Computed values

MgNiAl3 (space group P21/m) | r2SCAN meta-GGA | volume: 16.2 Å³/atom